* third transition state in the aqueous cleavage of the V-O bond of VO(OH)2-OVO(OH)2 (a cluster model of V2O5) by H2O2 (keeping its O-O bond), 3 further explicit waters, etchant at 1 mol/L, a path on which the metal first binds the new group; at this point: V-O forms and H transfer: ωB97M-V/SMD//B3LYP-D4 Wiberg index of the scissile V–O bond to the leaving group 0.96, intrinsic atomic orbital (IAO) charge on the V center 1.49 e, IAO partial charge of the leaving oxygen atom -0.73 e, Wiberg index of the developing V···O bond 0.10